Within GGA-PBEsol, cubic Laves phase CuBe₂ is found to have an E_form of -0.15 eV per atom.
Within MACE-MPA-0 (machine-learned potential), GaIn₂P₃ (P3m1) is found to have an E_form of -0.27 eV per atom.
RbVBr6 (C2/m) was studied in r²SCAN, where its E_form equals -1.19 eV per atom.
Within optB86b-vdW, HfZrSn2S8 (C2/m) (remark: doubtful: it includes the strain energy of another functional's geometry) is found to have an E_form of -1.09 eV per atom.
Within GGA-PBEsol, keutschite (Cu₂AgAsS₄) is found to have an E_form of -0.20 eV per atom.
Within HSE, GaHg₂CuTeS₃ (P1) is found to have an E_form of -0.43 eV per atom.
AlTlPAs (R3m) was studied in LDA (remark: doubtful: it includes the strain energy of another functional's geometry), where its E_form equals -0.12 eV per atom.
Within r²SCAN, BiSrF₅ (C2/c) is found to have an E_form of -3.30 eV per atom.